Computed values

Compound & Space group & System & Functional & Remark & Lowest zone-center optical phonon frequency (negative if imaginary) [cm^-1] \\
\hline
Nb₃Mo₂WC₂N₄ & Cm, No. 8 & - & MACE-MPA-0 (machine-learned potential) & - & 96.61 \\
dhcp Al & - & under biaxial strain of +0.75% in the (0001) plane & EAM (force field) & - & 83.10 \\
GeH3Br & Cmc21 & - & MACE-MPA-0+D3(BJ) (machine-learned potential) & doubtful: it relaxed to a cell whose proportions differ from the given one's by over 8% & 48.29 \\
CdZn₃S₃Se & P3m1, No. 156 & - & GGA-PBEsol & - & 35.01 \\
Pt₃PdNi₄ & P4mm, No. 99 & - & GGA-PBEsol & - & 60.07 \\
GeClF₃ & Cmc2₁, No. 36 & pressurized to 4 GPa & rVV10 & - & -45.22 \\
CoPtFe₅ & R3m, No. 160 & - & EAM (force field) & - & 35.90 \\
Sc₆IrCo₅ & Cmmm, No. 65 & - & GGA-PBEsol & - & 111.8 \\